Calculated properties

According to HSE06 hybrid DFT, tetragonal BaAgO2 (P4/mmm) has a formation energy of -1.36 eV per atom.

According to r²SCAN+rVV10, rhombohedral AlSi2Bi (R3m) has a formation energy of 0.23 eV per atom.

According to r2SCAN meta-GGA, orthorhombic ScFe (Pmc21) has a formation energy of -0.09 eV per atom.

According to r²SCAN+U, rhombohedral Fe2AlMoO6 (R3) has a formation energy of -2.15 eV per atom.

According to r²SCANh, Li21Mg6Mn5N20 (P1) has a formation energy of -0.61 eV per atom.

At the r2SCAN meta-GGA level, ZrTa5C2 (C2/m) shows a formation energy of -0.48 eV per atom.

At the r2SCAN meta-GGA level, monoclinic MgNiF5 (C2/c) shows a formation energy of -2.70 eV per atom.

According to r2SCAN meta-GGA, tetragonal Mn4AlSnGe (P4/nmm) has a formation energy of -0.10 eV per atom.